MgCd₃S₂Se₂ (space group R3m), at 3 GPa by r2SCAN+D3(BJ)-ATM → computed smallest direct gap 1.450 eV